First-principles data

At the GGA-PBEsol level, Au2CuSb4 (space group R-3m) shows a DOS within ~0.2 eV of E$_{F}$ of 0.427 states/eV per atom.
At the SevenNet-0 (machine-learned potential) level, SrCuF$_{6}$ (space group R$\bar{3}$m, rhombohedral) shows a G$_{VRH}$ of 14.68 GPa, a Hill-averaged Young's modulus of 40.22 GPa, a Poisson's ratio (Voigt–Reuss–Hill average) of 0.370, a polycrystalline longitudinal sound velocity of 4.041 km s⁻¹, a shear sound speed (polycrystalline) of 1.834 km s⁻¹ and a Debye temperature from elastic constants of 264.5 K.